MnAl12 [Im-3] / GGA-PBEsol / density of states within about 0.4 eV of the Fermi level: 0.313 states/eV per atom
delafossite AgO2Yb / r2SCAN meta-GGA / density of states within about 0.4 eV of the Fermi level: 2.188 states/eV per atom
CaIrSr2 [Pnma, no. 62], neutral vacancy on the Ca sublattice (V(Ca)), 32-atom supercell / GGA-PBEsol / density of states within about 0.4 eV of the Fermi level: 0.508 states/eV per atom
B2Fe2Ni [P4/mbm, no. 127], Pt replacing Ni (Pt(Ni)), 1 of 8 replaced / HSE06 hybrid DFT / density of states within about 0.4 eV of the Fermi level: 0.247 states/eV per atom / spin polarisation near the Fermi level: -26.30 % / net spin moment of the cell: 44.17 μB / largest spin moment on one atom: 2.700 μB
Pd3S2Sb2 [I2_13, no. 199], neutral interstitial B atom (B(i)), 28-atom supercell / vdW-DF (remark: doubtful: the cells may differ in a second way, such as a distortion that only some of them made, so their differences needn't come from the stated change) / density of states within about 0.4 eV of the Fermi level: 0.351 states/eV per atom
MgZr2Mo [P4/mmm] / r2SCAN meta-GGA / density of states within about 0.4 eV of the Fermi level: 0.891 states/eV per atom
Ni12P7Y2 [P-6, no. 174], Cl replacing P (Cl(P)) (3-fold site), 1 of 14 replaced / GAM / density of states within about 0.4 eV of the Fermi level: 0.590 states/eV per atom
Al2C3Nb2Ti3 [R-3m, no. 166], neutral Ti-on-Nb antisite (Ti(Nb)), 40-atom supercell / HSE06 hybrid DFT / density of states within about 0.4 eV of the Fermi level: 0.273 states/eV per atom
CuPtSn2Zn3 [P6_3/mmc, no. 194], neutral vacancy on the Sn sublattice (V(Sn)), 42-atom supercell / HSE06 hybrid DFT / density of states within about 0.4 eV of the Fermi level: 0.225 states/eV per atom
Al3La3PdSi2 [P31m, no. 157], neutral Al-on-Si antisite (Al(Si)), 27-atom supercell / HSE06 hybrid DFT / density of states within about 0.4 eV of the Fermi level: 0.371 states/eV per atom
CoTi4 [I4/m, no. 87], Ir replacing Co (Ir(Co)), 1 of 5 replaced / HSEsol / density of states within about 0.4 eV of the Fermi level: 0.809 states/eV per atom
ClFeO3Sr2 [P4/nmm, no. 129], N replacing O (N(O)) (next to 1 Fe), 16.7% N doping / r2SCAN meta-GGA / density of states within about 0.4 eV of the Fermi level: 0.175 states/eV per atom / spin polarisation near the Fermi level: 38.98 % / net spin moment of the cell: 8.851 μB / largest spin moment on one atom: 3.975 μB
Hf2NbSb [P4/mmm, no. 123], Ta replacing Nb (Ta(Nb)), 1 of 8 replaced / AM05 / density of states within about 0.4 eV of the Fermi level: 0.686 states/eV per atom
Al5Ga [P-3m1, no. 164], Pb replacing Ga (Pb(Ga)), 1 of 4 replaced / MS-PBEl / density of states within about 0.4 eV of the Fermi level: 0.423 states/eV per atom
BaCu5P2Pd [P4/mmm, no. 123], As replacing P (As(P)), 1 of 8 replaced / HSE06 hybrid DFT / density of states within about 0.4 eV of the Fermi level: 0.179 states/eV per atom
Mo3N4Nb [P3m1, no. 156] / GGA-PBEsol / density of states within about 0.4 eV of the Fermi level: 0.361 states/eV per atom